Computed values

[HSE06] aluminium nitride (AlN), Ca_Al-Ca_Al associate, in its lowest form at each charge (remark: the spin is unsure; not checked against measurements): transition level above valence band (+1/0) = 0.60 eV, pressure coefficient of the transition level's height above the valence band (+1/0) = -1 meV/GPa, pressure coefficient of the transition level's depth below the conduction band (+1/0) = 45 meV/GPa